Calculated properties

Al3AsSb2 (Cm), neutral Sb vacancy, 30-atom cell by r²SCAN → average displacement of first-nearest-neighbor atoms away from the defect site -0.260 Å, maximum host-atom displacement 0.711 Å
Hf3Ru3BiAs2 (P3), neutral As vacancy (next to 6 Hf and 3 Ru), 27-atom cell by PBEsol → average displacement of first-nearest-neighbor atoms away from the defect site -0.193 Å, maximum host-atom displacement 0.423 Å
RbLuSe2 (R-3m), neutral Rb vacancy, 28-atom cell by PBE → average displacement of first-nearest-neighbor atoms away from the defect site 0.010 Å, maximum host-atom displacement 0.130 Å
antiferroelectric orthorhombic HfO3Pb, neutral V_Hf defect, simulation box of 40 atoms by PBEsol → average displacement of first-nearest-neighbor atoms away from the defect site 0.226 Å, maximum host-atom displacement 0.776 Å
Al3In3Zr2 (#115), neutral In_Al defect (next to 4 Al, 4 In and 4 Zr), simulation box of 32 atoms by PBE → average displacement of first-nearest-neighbor atoms away from the defect site 0.055 Å, maximum host-atom displacement 0.070 Å
CuGaO8W2 (#3), neutral Cu_W defect (6-fold site), simulation box of 24 atoms by PBE → average displacement of first-nearest-neighbor atoms away from the defect site 0.099 Å, maximum host-atom displacement 0.203 Å
BiS2Tl (#166), neutral V_S defect, simulation box of 28 atoms by PBE → average displacement of first-nearest-neighbor atoms away from the defect site -0.037 Å, maximum host-atom displacement 0.131 Å
AgAu2 (#71), neutral V_Au defect, simulation box of 27 atoms by PBEsol → average displacement of first-nearest-neighbor atoms away from the defect site -0.042 Å, maximum host-atom displacement 0.082 Å